Calculated properties

compound, system, functional, remark, "C 1s core-level binding energy (CLBE, from the surface's pre-adsorption vacuum level, aligned to one measured peak) [eV]"
α-cristobalite SiO2(101) with 4.9 single silanols per nm², "C atom (in a molecule with no bond to the surface; bonded to 2 H, N and C; one of 3 alike) of intact adsorbed NEt3, coverage 0.61 per nm²", r2SCAN ΔSCF on r2SCAN+rVV10 geometries, "its lab check passed, but had no case like this", 291.52